r2SCAN+SOC run on PbAt2 (space group P63mc) finished: calculated direct band gap = 0.641 eV
r2SCAN run on orthorhombic PdNb₅ (space group Cmmm, No. 65), biaxial ε_∥ = -1%, (010) plane finished: density of states within about 0.2 eV of the Fermi energy = 0.830 states/eV per atom, strain energy per atom = 2.859 meV atom⁻¹, avg. in-plane stress (+ = tension) = -2.650 GPa
HSE06 run on orthorhombic CdInMn (space group Pmmm, No. 47), using the MnInAl cell parameters finished: total magnetic moment per atom = 0.0 μB per atom
AM05 run on tetragonal Al₄FeTi₃ (space group P4/mmm, No. 123) (remark: doubtful: it includes the strain energy of another functional's geometry) finished: formation energy = -0.4 eV/atom